Within r2SCAN+rVV10, borazine adsorbed on bare Cu(111) (molecular adsorption, coverage 1.14 nm⁻²) is found to have a shortest bond from adsorbate N to surface Cu of 2.19 Å and a largest B-N bond length change, adsorbed minus free molecule of 0.026 Å.